DFT results

compound	space group	system	method	remark	EA [eV]	measured
BiSbSe2Te	-	Si_Sb center in a sheet, 1 in 7	HSE06+D3(BJ)	doubtful	4.55	-
wurtzite silver bromide	-	(11-20) surface plane, 17.4 Å film	LDA	-	5.08	AgBr (Fm-3m): electron affinity = 3.5 eV (p-type)
GaAlAsSb	P3m1, #156	(11-20) surface plane, 8.4 Å film	PBE	-	3.79	-
hydrophilite (calcium chloride)	-	(010) surface plane, 16.0 Å film	r2SCAN	-	2.27	-
ordered Bi2S1.5Te1.5	Cm, #8	(010) surface plane, 8.4 Å film	LDA	-	4.00	-
TiGeO4	Pmn21, #31	(100) surface plane, 8.7 Å film	PBE	-	4.24	-
chalcopyrite copper gallium telluride	I-42d, #122	(110) surface plane, 4.2 Å film	WC	-	3.61	-
ordered PbS0.5Se0.5	P4/nmm, #129	(100) surface plane, 4.3 Å film	WC	-	3.10	-